Simulation summary

LaNi₂S₆Y [P4/mmm] was studied in DFT (PBEsol) (remark: doubtful: it includes the strain energy of another functional's geometry), where its ΔH_f equals -1.1 eV per atom.
BaCaGa2Bi2 [P2/m] was studied in PET-MAD-S 1.6 (machine-learned potential), where its ΔH_f equals -0.7 eV per atom.
Within DFT (PBE), Co₄In₈Pr [I4/mmm] is found to have a ΔH_f of 0.0 eV per atom.
C₂Lu₆PbZn [P4/mmm] was studied in WC (remark: doubtful: it includes the strain energy of another functional's geometry), where its ΔH_f equals -0.5 eV per atom.
Ba₂NiO₆Se [Fm3̄m] was studied in PBE+U, where its ΔH_f equals -2.0 eV per atom.
Within DFT (PBE), AsGa₄P₃ [Cm] is found to have a ΔH_f of -0.4 eV per atom.
Within r2SCAN meta-GGA, AlNbO₄ [Pbcn] is found to have a ΔH_f of -3.1 eV per atom.
Within DFT (PBE), GeAs2STe3 [Imm2] is found to have a ΔH_f of 0.1 eV per atom.
AuInLiSn [F4̄3m] was studied in DFT-LDA, where its ΔH_f equals -0.3 eV per atom.
Within r2SCAN meta-GGA, Pb₂S₆SnTi [Fm3̄m] (remark: doubtful: it includes the strain energy of another functional's geometry) is found to have a ΔH_f of -0.5 eV per atom.
Within DFT (PBEsol), WMoO6 [Pmm2] (remark: doubtful: it includes the strain energy of another functional's geometry) is found to have a ΔH_f of -2.1 eV per atom.
Within r2SCAN meta-GGA, Co₃FeGeNi₃ [P4mm] (remark: doubtful: it includes the strain energy of another functional's geometry) is found to have a ΔH_f of -0.1 eV per atom.
Within DFT (PBEsol), Ge₂N₈SiSn₃ [Pm] (remark: doubtful: it includes the strain energy of another functional's geometry) is found to have a ΔH_f of 0.0 eV per atom.
Ba₄O₆Pt [R3̄c] was studied in DFT (PBEsol), where its ΔH_f equals -2.2 eV per atom.
Within PET-MAD-S 1.6 (machine-learned potential), AgSi₄ [Fmmm] is found to have a ΔH_f of 0.4 eV per atom.
Within SCAN, Na4BaS2Br2 [P4/mmm] (remark: doubtful: it includes the strain energy of another functional's geometry) is found to have a ΔH_f of -1.6 eV per atom.
Within DFT (PBEsol), N₇NbTi₂Zr₄ [R3̄m] (remark: doubtful: it includes the strain energy of another functional's geometry) is found to have a ΔH_f of -1.9 eV per atom.
Within PET-MAD-S 1.6 (machine-learned potential), Ge₅Si₉ [R3m] is found to have a ΔH_f of 0.0 eV per atom.
MoN₂W [P3m1] was studied in DFT-LDA (remark: doubtful: it includes the strain energy of another functional's geometry), where its ΔH_f equals -0.7 eV per atom.
K₂NaNb₃S₉ [P3m1] was studied in rSCAN (remark: doubtful: it includes the strain energy of another functional's geometry), where its ΔH_f equals -1.1 eV per atom.
Within MACE-MPA-0 (machine-learned potential), ZrTaN2 [P-3m1] is found to have a ΔH_f of -1.2 eV per atom.
Within SevenNet-0 (machine-learned potential), CoNiTe2 [P-3m1] is found to have a ΔH_f of -0.2 eV per atom.
Co2TaO4 [Imma] was studied in DFT (PBE), where its ΔH_f equals -1.5 eV per atom.
Ga2Al3As4Sb [R3m] was studied in PET-OMat-S (machine-learned potential), where its ΔH_f equals -0.3 eV per atom.